a free-standing (-111) film of 3 cation layers cut from monoclinic (P21/c) HfO2, with 4 H2O taken up on each face per 44 Å² cell / r²SCAN on r²SCAN+rVV10 geometries (remark: the same calculation in r2SCAN+rVV10 missed its lab check) / surface formation energy (mean of both faces, relative to the crystal and free H2O at 0 K) -0.42 J/m² / energy of adsorption on the initially bare film, per H2O (negative when energetically favoured) -1.148 eV
Y-doped ferroelectric HfO2 (Pca21, 6.25% cation substitution, 1.56% of O sites vacant for charge compensation) with dopants filling adjacent (001) cation planes one after another, fully relaxed Hf30Y2O63 supercell / r²SCAN+rVV10 / effective coordination number of Y 5.9 / average bond distance of Y to its bonded neighbors 2.225 Å / effective coordination number of Hf 6.7 / average bond distance of Hf to its bonded neighbors 2.132 Å / effective coordination number of O 3.4 / average bond distance of O to its bonded neighbors 2.135 Å
cleavage of the In–O bond of the indium silicate cluster model In(OH)2(H2O)-OSi(OH)3 by OH⁻ in water, explicit solvation by 3 extra waters, 1 molar etchant, hydrolytic mechanism / PBE0-D3(BJ)/SMD//B3LYP-D4 (remark: this method missed its lab check; the metal has fewer neighbors than in many solids, so may react far more easily than its film; the metal may hold too few waters; ωB97M-V's barriers on metals are below measured ones; forms with a further bridge, which can be much lower, were left out) / Gibbs free energy barrier at 25 °C (largest rise from the reactants or any preceding minimum) 19.1 kJ/mol / base-10 logarithm of the per-bond Eyring rate in s⁻¹ at 25 °C and an etchant concentration of 1 mol L⁻¹ 9.5
clean AlAs(110), band of the C-C stretch of CH3 bonded to C (mixed with the rock of CH3 bonded to C; one mode per cell) at the reacting site after the step AsH2C(CH3)3(g) → AsHC(CH3)3* + H* (at two bonded surface atoms (bare Al and bare As)), 1.4 nm² surface cell / rev-vdW-DF2 (remark: not checked against measurements; the product may have lower forms) / surface-normal component of the infrared intensity per cell 0.6 km/mol
amorphous SiO2 with 4.1 OH per nm², reaction Ru(tmm)(CO)3 → Ru(tmm)(CO)2* + CO (Ru(tmm)(CO)3 = tricarbonyl(trimethylenemethane)ruthenium) at a full inhibitor layer of tris(dimethylamino)(methyl)silane (bound by SiMe(NMe2)3 + H* → SiC5H15N2* + C2H7N; 1.4 per nm²), less one molecule per cell,, 1.45 nm² cell, gas at 10 Pa / transition-state theory on optB88-vdW//r²SCAN+rVV10 (remark: not checked against measurements; an unconfirmed saddle; one patch of a glass that a learned potential made; the slab has a lower form; with estimated vibrations) / common logarithm of the forward reaction rate coefficient (per second, from the adsorbed state) at 250 °C -5.1
CH3CH_ads → CH3C_ads + H_ads on aluminum-terminated Al3Ti(110) / rev-vdW-DF2 / C–H distance in the transition state, breaking bond 1.64 Å / ν_imag of the transition state (magnitude, slab frozen) 740 cm-1 / net Bader charge on the adsorbate in the activated complex -2.08 e / E_ZPE(TS) − E_ZPE(IS) -0.15 eV
amorphous ternary oxide containing indium and gallium in a mole ratio of 1 to 2, O atom (neighbours Ga at 1.89 Å (which has 4 O), Ga at 1.94 Å (3 O), In at 2.23 Å (5 O), In at 2.24 Å (6 O); 2.74 Å from the defect) at an O vacancy (charge +1; the missing O was bonded to 3 Ga; nearest metals Ga at 1.8 Å, Ga at 2.3 Å, Ga at 2.7 Å, Ga at 2.9 Å and Ga at 3.0 Å) / LAK on r²SCAN geometries (remark: not checked against measurements; a learned potential made the glass; it may ionize in a larger cell; this form is never the stable one in HSE06) / isotropic hyperfine interaction constant of the ¹⁷O nucleus -70.2 MHz / ¹⁷O hyperfine principal value (smallest in magnitude) -62.3 MHz / intermediate-magnitude principal value of the ¹⁷O hyperfine tensor -62.4 MHz / principal ¹⁷O hyperfine coupling constant of largest magnitude -85.8 MHz
IGZO (InGaZnO4) (P2/m), complex of a substitutional Li impurity at the Zn site and the O vacancy, with an ordered cation distribution, O site with local environment 3 In + 1 Zn, mean neighbour distance 2.12 Å, net spin moment 0 μB when the charge is +1 and 1 μB when it is 0, in a metastable geometry when it is +1 / DD-r²SCAN (remark: one charge is never the lowest (negative U); such values missed their lab check) / reorganisation energy λ for q = +1, starting at the q = 0 equilibrium geometry 1.10 eV / S (q = +1, from the q = 0 geometry) 46 / effective phonon energy ħΩ in charge state +1, along the +1/0 configuration coordinate 20 meV / effective phonon energy ħΩ in charge state 0, along the +1/0 configuration coordinate 20 meV / spectral width of the emission at T = 0 K (h⁺ capture, initial q = 0) 0.44 eV
gaseous Me2S, name: dimethyl sulfide / ωB97X-D3(BJ) / ZPE 2.079 eV
single gas-phase pair of neutral Li and Si atoms, lowest state identified, atoms colliding head-on, vs. initial relative kinetic energy / scalar-relativistic CCSD(T) (remark: not checked against measurements) / r_min at 1000 eV 0.2049 Å / r_min at 3000 eV 0.1073 Å
Ge-Ge scission by H2O(l) (Ge model cluster: Ge(GeH3)3-GeH3), direct reaction in pure water with 3 more waters included explicitly, no intermediate adduct / ωB97M-V/SMD//B3LYP-D4 (remark: this method missed its lab check) / electronic energy of the reactant complex relative to the isolated reactants -25.9 kJ/mol / electronic energy of the first intermediate relative to the separated reactants (with the bond broken and a new group on the center) 129.0 kJ/mol / TS2 electronic energy (H transfer, vs. free reactants) 130.1 kJ/mol / electronic energy of IM2 (bond cleaved, new group attached to the centre) with respect to the isolated reactants 129.0 kJ/mol / ΔE(TS3, H transfer) relative to isolated reactants 129.6 kJ/mol / electronic energy of the exit-channel complex relative to the separated-reactant asymptote 10.6 kJ/mol
single gas-phase pair of neutral Ba and Pb atoms, pair energy minus the sum of the isolated-atom energies, lowest state found / scalar-relativistic LDA (remark: not checked against measurements) / interaction energy at a separation of 0.9 Å 603.6 eV / interaction energy at a separation of 1 Å 384.1 eV / interaction energy at a separation of 1.1 Å 249.2 eV